Calculations on one H2 molecule in organosilicate glass (SiCOH) with two methyl groups to three Si (modelled as Si27C18O45H54) (at one cell's lowest site, centred 2.75 Å from the nearest atom of the undisturbed glass, closest contact H to H 2.59 Å) with rev-vdW-DF2 on r2SCAN+rVV10 geometries (remark: not checked against measurements; the glass is a bond-switching model) yield an insertion energy (from the gas phase, negative when bound) of -0.11 eV.
Calculations on one H2 molecule in OSG (SiCOH) with a Si-CH₂-Si to Si-O-Si ratio of 1:3 (Si₃₂C₁₆O₄₈H₃₂ cell) (at one cell's lowest site, centred 2.73 Å from the nearest atom of the undisturbed glass, closest contact H to H 2.65 Å) with rev-vdW-DF2 on r2SCAN+rVV10 geometries (remark: not checked against measurements; the glass is a bond-switching model) yield an insertion energy (from the gas phase, negative when bound) of -0.13 eV.